Within PBEsol, WSeO₆ [P6/mmm] (remark: doubtful) is found to have an electronic DOS in a window of about ±0.4 eV centered on the Fermi energy of 0.235 states/eV per atom.
CdCu [Amm2] (on the lattice of AuCu) was studied in LDA, where its electronic DOS in a window of about ±0.2 eV centered on the Fermi energy equals 0.291 states/eV per atom and its average electron speed at the Fermi level equals 12.68 10⁵ m/s.
Li₄Ti₅Mn₃O₁₆ [Cm] was studied in PBE+U, where its E_form equals -2.9 eV atom⁻¹.
CsCl-type LaMg was studied in PBE, where its bulk modulus equals 35 GPa.